DFT results

an isolated pair of neutral B and F atoms, lowest electronic state found, classical scattering by the repulsive part of the potential, by centre-of-mass energy
functional: scalar-relativistic r2SCAN
remark: not checked against measurements
transport cross-section σtr at E = 100 eV: 1.15 Å²
transport cross-section σtr at E = 300 eV: 0.618 Å²
transport cross-section σtr at E = 1000 eV: 0.218 Å²
transport cross-section σtr at E = 3000 eV: 0.0709 Å²

isolated system of one neutral rubidium atom and one neutral strontium atom, energies in the center-of-mass system, classical scattering by the repulsive branch of the lowest state identified
functional: scalar-relativistic PBE0
remark: not checked against measurements
transport cross-section σtr at E = 100 eV: 5.33 Å²
transport cross-section σtr at E = 300 eV: 3.11 Å²
transport cross-section σtr at E = 1000 eV: 1.57 Å²
transport cross-section σtr at E = 3000 eV: 0.822 Å²

isolated system of one neutral oxygen atom and one neutral thallium atom, energies in the center-of-mass system, classical scattering by the repulsive branch of the lowest state identified
functional: scalar-relativistic Hartree-Fock
remark: not checked against measurements
transport cross-section σtr at E = 100 eV: 3.30 Å²
transport cross-section σtr at E = 300 eV: 1.98 Å²
transport cross-section σtr at E = 1000 eV: 1.01 Å²
transport cross-section σtr at E = 3000 eV: 0.488 Å²

an isolated pair of neutral B and Pb atoms, lowest electronic state found, classical scattering by the repulsive part of the potential, by centre-of-mass energy
functional: scalar-relativistic MP2
remark: not checked against measurements
transport cross-section σtr at E = 100 eV: 2.88 Å²
transport cross-section σtr at E = 300 eV: 1.66 Å²
transport cross-section σtr at E = 1000 eV: 0.802 Å²

isolated system of one neutral bromine atom and one neutral tantalum atom, energies in the center-of-mass system, classical scattering by the repulsive branch of the lowest state identified
functional: scalar-relativistic Hartree-Fock
remark: not checked against measurements
transport cross-section σtr at E = 100 eV: 5.04 Å²
transport cross-section σtr at E = 300 eV: 3.16 Å²
transport cross-section σtr at E = 1000 eV: 1.75 Å²
transport cross-section σtr at E = 3000 eV: 0.975 Å²

isolated system of one neutral thallium atom and one neutral bismuth atom, energies in the center-of-mass system, classical scattering by the repulsive branch of the lowest state identified
functional: scalar-relativistic CCSD(T)
remark: not checked against measurements
transport cross-section σtr at E = 100 eV: 6.34 Å²
transport cross-section σtr at E = 300 eV: 4.29 Å²

isolated system of one neutral fluorine atom and one neutral argon atom, energies in the center-of-mass system, classical scattering by the repulsive branch of the lowest state identified
functional: scalar-relativistic MP2
remark: not checked against measurements
transport cross-section σtr at E = 100 eV: 2.16 Å²
transport cross-section σtr at E = 300 eV: 1.26 Å²
transport cross-section σtr at E = 1000 eV: 0.576 Å²
transport cross-section σtr at E = 3000 eV: 0.228 Å²

isolated system of one neutral titanium atom and one neutral palladium atom, energies in the center-of-mass system, classical scattering by the repulsive branch of the lowest state identified
functional: scalar-relativistic LDA
remark: not checked against measurements
transport cross-section σtr at E = 100 eV: 3.74 Å²
transport cross-section σtr at E = 300 eV: 2.40 Å²
transport cross-section σtr at E = 1000 eV: 1.36 Å²
transport cross-section σtr at E = 3000 eV: 0.699 Å²

isolated system of one neutral potassium atom and one neutral bismuth atom, energies in the center-of-mass system, classical scattering by the repulsive branch of the lowest state identified
functional: scalar-relativistic LDA
remark: not checked against measurements
transport cross-section σtr at E = 100 eV: 5.07 Å²
transport cross-section σtr at E = 300 eV: 3.06 Å²
transport cross-section σtr at E = 1000 eV: 1.61 Å²
transport cross-section σtr at E = 3000 eV: 0.828 Å²

isolated system of one neutral zirconium atom and one neutral gold atom, energies in the center-of-mass system, classical scattering by the repulsive branch of the lowest state identified
functional: scalar-relativistic r2SCAN
remark: not checked against measurements
transport cross-section σtr at E = 100 eV: 5.14 Å²
transport cross-section σtr at E = 300 eV: 3.40 Å²
transport cross-section σtr at E = 1000 eV: 1.99 Å²
transport cross-section σtr at E = 3000 eV: 1.11 Å²

an isolated pair of neutral K and Co atoms, lowest electronic state found, classical scattering by the repulsive part of the potential, by centre-of-mass energy
functional: scalar-relativistic CCSD(T)
remark: not checked against measurements
transport cross-section σtr at E = 100 eV: 3.00 Å²
transport cross-section σtr at E = 300 eV: 1.80 Å²
transport cross-section σtr at E = 1000 eV: 0.974 Å²
transport cross-section σtr at E = 3000 eV: 0.470 Å²

an isolated pair of neutral B and Sb atoms, lowest electronic state found, classical scattering by the repulsive part of the potential, by centre-of-mass energy
functional: scalar-relativistic LDA
remark: not checked against measurements
transport cross-section σtr at E = 100 eV: 2.62 Å²
transport cross-section σtr at E = 300 eV: 1.47 Å²
transport cross-section σtr at E = 1000 eV: 0.691 Å²
transport cross-section σtr at E = 3000 eV: 0.293 Å²

isolated system of one neutral boron atom and one neutral scandium atom, energies in the center-of-mass system, classical scattering by the repulsive branch of the lowest state identified
functional: scalar-relativistic CCSD(T)
remark: not checked against measurements
transport cross-section σtr at E = 100 eV: 1.89 Å²
transport cross-section σtr at E = 300 eV: 1.03 Å²
transport cross-section σtr at E = 1000 eV: 0.415 Å²
transport cross-section σtr at E = 3000 eV: 0.159 Å²

isolated system of one neutral zinc atom and one neutral palladium atom, energies in the center-of-mass system, classical scattering by the repulsive branch of the lowest state identified
functional: scalar-relativistic MP2
remark: not checked against measurements
transport cross-section σtr at E = 100 eV: 4.24 Å²
transport cross-section σtr at E = 300 eV: 2.68 Å²
transport cross-section σtr at E = 1000 eV: 1.45 Å²

isolated system of one neutral fluorine atom and one neutral lutetium atom, energies in the center-of-mass system, classical scattering by the repulsive branch of the lowest state identified
functional: scalar-relativistic r2SCAN
remark: not checked against measurements
transport cross-section σtr at E = 100 eV: 2.87 Å²
transport cross-section σtr at E = 300 eV: 1.78 Å²
transport cross-section σtr at E = 1000 eV: 0.948 Å²
transport cross-section σtr at E = 3000 eV: 0.468 Å²

isolated system of one neutral niobium atom and one neutral lanthanum atom, energies in the center-of-mass system, classical scattering by the repulsive branch of the lowest state identified
functional: scalar-relativistic MP2
remark: not checked against measurements; less sure, as one determinant describes the pair poorly; far from CCSD(T), as second order isn't enough
transport cross-section σtr at E = 100 eV: 5.37 Å²
transport cross-section σtr at E = 300 eV: 3.50 Å²
transport cross-section σtr at E = 1000 eV: 1.94 Å²
transport cross-section σtr at E = 3000 eV: 1.05 Å²

an isolated pair of neutral B and V atoms, lowest electronic state found, classical scattering by the repulsive part of the potential, by centre-of-mass energy
functional: scalar-relativistic MP2
remark: not checked against measurements; less sure, as one determinant describes the pair poorly; far from CCSD(T), as second order isn't enough
transport cross-section σtr at E = 100 eV: 1.80 Å²
transport cross-section σtr at E = 300 eV: 1.01 Å²
transport cross-section σtr at E = 1000 eV: 0.422 Å²
transport cross-section σtr at E = 3000 eV: 0.166 Å²

an isolated pair of neutral Ne and P atoms, lowest electronic state found, classical scattering by the repulsive part of the potential, by centre-of-mass energy
functional: scalar-relativistic r2SCAN
remark: not checked against measurements
transport cross-section σtr at E = 100 eV: 2.21 Å²
transport cross-section σtr at E = 300 eV: 1.29 Å²
transport cross-section σtr at E = 1000 eV: 0.547 Å²
transport cross-section σtr at E = 3000 eV: 0.217 Å²

isolated system of one neutral zirconium atom and one neutral tantalum atom, energies in the center-of-mass system, classical scattering by the repulsive branch of the lowest state identified
functional: scalar-relativistic PBE0
remark: not checked against measurements
transport cross-section σtr at E = 100 eV: 4.79 Å²
transport cross-section σtr at E = 300 eV: 3.20 Å²
transport cross-section σtr at E = 1000 eV: 1.86 Å²
transport cross-section σtr at E = 3000 eV: 1.04 Å²

isolated system of one neutral lithium atom and one neutral zinc atom, energies in the center-of-mass system, classical scattering by the repulsive branch of the lowest state identified
functional: scalar-relativistic ωB97M-V
remark: not checked against measurements
transport cross-section σtr at E = 100 eV: 1.58 Å²
transport cross-section σtr at E = 300 eV: 0.793 Å²
transport cross-section σtr at E = 1000 eV: 0.315 Å²
transport cross-section σtr at E = 3000 eV: 0.122 Å²

isolated system of one neutral carbon atom and one neutral cesium atom, energies in the center-of-mass system, classical scattering by the repulsive branch of the lowest state identified
functional: scalar-relativistic MP2
remark: not checked against measurements
transport cross-section σtr at E = 100 eV: 3.15 Å²
transport cross-section σtr at E = 300 eV: 1.76 Å²
transport cross-section σtr at E = 1000 eV: 0.815 Å²
transport cross-section σtr at E = 3000 eV: 0.351 Å²

isolated system of one neutral fluorine atom and one neutral vanadium atom, energies in the center-of-mass system, classical scattering by the repulsive branch of the lowest state identified
functional: scalar-relativistic r2SCAN
remark: not checked against measurements
transport cross-section σtr at E = 100 eV: 2.16 Å²
transport cross-section σtr at E = 300 eV: 1.24 Å²
transport cross-section σtr at E = 1000 eV: 0.617 Å²
transport cross-section σtr at E = 3000 eV: 0.260 Å²

isolated system of one neutral cobalt atom and one neutral rhodium atom, energies in the center-of-mass system, classical scattering by the repulsive branch of the lowest state identified
functional: scalar-relativistic PBE0
remark: not checked against measurements
transport cross-section σtr at E = 100 eV: 3.73 Å²
transport cross-section σtr at E = 300 eV: 2.40 Å²
transport cross-section σtr at E = 1000 eV: 1.37 Å²
transport cross-section σtr at E = 3000 eV: 0.748 Å²

isolated system of one neutral lanthanum atom and one neutral iridium atom, energies in the center-of-mass system, classical scattering by the repulsive branch of the lowest state identified
functional: scalar-relativistic Hartree-Fock
remark: not checked against measurements
transport cross-section σtr at E = 100 eV: 5.51 Å²
transport cross-section σtr at E = 300 eV: 3.78 Å²
transport cross-section σtr at E = 1000 eV: 2.26 Å²
transport cross-section σtr at E = 3000 eV: 1.27 Å²

an isolated pair of neutral Mg and W atoms, lowest electronic state found, classical scattering by the repulsive part of the potential, by centre-of-mass energy
functional: scalar-relativistic CCSD(T)
remark: not checked against measurements
transport cross-section σtr at E = 100 eV: 3.85 Å²

an isolated pair of neutral Ni and Ta atoms, lowest electronic state found, classical scattering by the repulsive part of the potential, by centre-of-mass energy
functional: scalar-relativistic ωB97M-V
remark: not checked against measurements
transport cross-section σtr at E = 100 eV: 3.96 Å²
transport cross-section σtr at E = 300 eV: 2.63 Å²
transport cross-section σtr at E = 1000 eV: 1.55 Å²
transport cross-section σtr at E = 3000 eV: 0.874 Å²

isolated system of one neutral beryllium atom and one neutral chromium atom, energies in the center-of-mass system, classical scattering by the repulsive branch of the lowest state identified
functional: scalar-relativistic LDA
remark: not checked against measurements
transport cross-section σtr at E = 100 eV: 1.66 Å²
transport cross-section σtr at E = 300 eV: 0.883 Å²
transport cross-section σtr at E = 1000 eV: 0.362 Å²
transport cross-section σtr at E = 3000 eV: 0.140 Å²

isolated system of one neutral sulfur atom and one neutral selenium atom, energies in the center-of-mass system, classical scattering by the repulsive branch of the lowest state identified
functional: scalar-relativistic r2SCAN
remark: not checked against measurements
transport cross-section σtr at E = 100 eV: 3.66 Å²
transport cross-section σtr at E = 300 eV: 2.12 Å²
transport cross-section σtr at E = 1000 eV: 1.05 Å²
transport cross-section σtr at E = 3000 eV: 0.500 Å²

isolated system of one neutral aluminum atom and one neutral cesium atom, energies in the center-of-mass system, classical scattering by the repulsive branch of the lowest state identified
functional: scalar-relativistic CCSD(T)
remark: not checked against measurements
transport cross-section σtr at E = 100 eV: 4.60 Å²
transport cross-section σtr at E = 300 eV: 2.54 Å²

an isolated pair of neutral Cl and Se atoms, lowest electronic state found, classical scattering by the repulsive part of the potential, by centre-of-mass energy
functional: scalar-relativistic PBE0
remark: not checked against measurements
transport cross-section σtr at E = 100 eV: 3.78 Å²
transport cross-section σtr at E = 300 eV: 2.21 Å²
transport cross-section σtr at E = 1000 eV: 1.08 Å²
transport cross-section σtr at E = 3000 eV: 0.519 Å²

isolated system of one neutral rhodium atom and one neutral lanthanum atom, energies in the center-of-mass system, classical scattering by the repulsive branch of the lowest state identified
functional: scalar-relativistic ωB97M-V
remark: not checked against measurements
transport cross-section σtr at E = 100 eV: 4.95 Å²
transport cross-section σtr at E = 300 eV: 3.40 Å²
transport cross-section σtr at E = 1000 eV: 1.99 Å²
transport cross-section σtr at E = 3000 eV: 1.08 Å²

isolated system of one neutral yttrium atom and one neutral mercury atom, energies in the center-of-mass system, classical scattering by the repulsive branch of the lowest state identified
functional: scalar-relativistic r2SCAN
remark: not checked against measurements
transport cross-section σtr at E = 100 eV: 5.43 Å²
transport cross-section σtr at E = 300 eV: 3.48 Å²
transport cross-section σtr at E = 1000 eV: 2.01 Å²
transport cross-section σtr at E = 3000 eV: 1.11 Å²